Task: estimate the detailed balance with unit sticking on r2SCAN+rVV10//rev-vdW-DF2 result for adsorbed CH4 on Al-terminated Al3Ta(110) (remark: the same calculation in rev-vdW-DF2 missed its lab check on binding energies).
Answer: log10(k_des/s⁻¹) at 200 °C 11.4, log10(k_des/s⁻¹) at 300 °C 11.4 and log10(k_des/s⁻¹) at 400 °C 11.4

Task: estimate the detailed balance with unit sticking on r2SCAN+rVV10//rev-vdW-DF2 result for Al(CH3CH(CH2)CH3)2Cp adsorbed on the Al/Ni-terminated NiAl(110) surface (remark: the same calculation in rev-vdW-DF2 missed its lab check on binding energies; some starts fell apart, so it may be short-lived).
Answer: log10(k_des/s⁻¹) at 200 °C 5.4, log10(k_des/s⁻¹) at 300 °C 7.7 and log10(k_des/s⁻¹) at 400 °C 9.4

Task: estimate the detailed balance with unit sticking on r2SCAN+rVV10//rev-vdW-DF2 result for a HF surface species on tetragonal MoSi2(110) with Mo and Si in the outermost layer (remark: the same calculation in rev-vdW-DF2 missed its lab check on binding energies).
Answer: log10(k_des/s⁻¹) at 200 °C 10.0, log10(k_des/s⁻¹) at 300 °C 10.7 and log10(k_des/s⁻¹) at 400 °C 11.2

Task: estimate the detailed balance with unit sticking on RPBE//rev-vdW-DF2 result for adsorbed Al(CH2CHCH2)I2 on Al/Rh-terminated RhAl(110) (remark: the same calculation in rev-vdW-DF2 missed its lab check on binding energies; some starts fell apart, so it may be short-lived).
Answer: log10(k_des/s⁻¹) at 200 °C 0.6, log10(k_des/s⁻¹) at 300 °C 3.8 and log10(k_des/s⁻¹) at 400 °C 6.0

Q: What does detailed balance with unit sticking on r2SCAN+rVV10//rev-vdW-DF2 give for CH4 on the (10-11) surface of ruthenium (remark: the same calculation in rev-vdW-DF2 missed its lab check on binding energies)?
A: The log10(k_des/s⁻¹) at 200 °C is 10.5, the log10(k_des/s⁻¹) at 300 °C is 10.9 and the log10(k_des/s⁻¹) at 400 °C is 11.1.

Task: estimate the detailed balance with unit sticking on r2SCAN+rVV10//rev-vdW-DF2 result for CH2F2 on the (111) surface of rhodium (remark: the same calculation in rev-vdW-DF2 missed its lab check on binding energies; the slab's lower magnetic state isn't used).
Answer: log10(k_des/s⁻¹) at 200 °C 11.6, log10(k_des/s⁻¹) at 300 °C 12.1 and log10(k_des/s⁻¹) at 400 °C 12.3

Q: What does detailed balance with unit sticking on RPBE//rev-vdW-DF2 give for Mo/N-terminated β-Mo2N(001) with adsorbed MoOCl4 (remark: the same calculation in rev-vdW-DF2 missed its lab check on binding energies; some starts fell apart, so it may be short-lived)?
A: The log10(k_des/s⁻¹) at 200 °C is -26.9, the log10(k_des/s⁻¹) at 300 °C is -19.0 and the log10(k_des/s⁻¹) at 400 °C is -13.5.

Task: estimate the detailed balance with unit sticking on optB88-vdW//rev-vdW-DF2 result for adsorbed C2H2 on Al/Co-terminated CoAl(110) (remark: the same calculation in rev-vdW-DF2 missed its lab check on binding energies).
Answer: log10(k_des/s⁻¹) at 200 °C -13.3, log10(k_des/s⁻¹) at 300 °C -8.0 and log10(k_des/s⁻¹) at 400 °C -4.3